First-principles data

Within rev-vdW-DF2, the reaction (CH3)2NNH2* → CH3N(CH2)NH2* + H* on Ru(0001) precovered with 1.9 (Cp) per nm² (1.59 nm² cell) (remark: this method missed its lab check on clean surfaces' barriers; any barrier to entering the layer is left out) is found to have an apparent activation energy relative to the gas-phase reactant of -0.62 eV.